First-principles data

* Sc4Rh5In (P4/mmm, No. 123), (110) face, 9.1 Å thick: DFT-PBEsol vacuum work function 4.19 eV
* ScAu8Ag2 (C2/m), (100) surface, 7.1 Å film: DFT-PBEsol vacuum work function 4.48 eV
* Ti6GeSi2 (P-62m, No. 189), (10-10) face, 11.9 Å thick: DFT-PBEsol vacuum work function 4.04 eV
* Zr5Ti4Ir4 (I4/m, No. 87), (110) face, 14.9 Å thick: r2SCAN+SOC vacuum work function 3.44 eV
* Ru2IrSi3 (P4/mmm), (110) surface, 10.4 Å film: DFT-PBEsol vacuum work function 4.93 eV
* MnFe2Co3 (P4/mmm, No. 123), (101) face, 10.7 Å thick: DFT-PBEsol vacuum work function 4.20 eV
* Zr2Si (I4/mmm), (100) surface, 5.8 Å film: DFT-PBEsol vacuum work function 3.59 eV
* Sc2HfNiCu2Al3 (Amm2, No. 38), (010) face, 6.0 Å thick: DFT-r2SCAN vacuum work function 3.50 eV